First-principles data

1. Ba2Ga2O5 in C2/m: DFT (r2SCAN) mean distance d_avg of the 5 nearest atoms from the Ga site 1.951 Å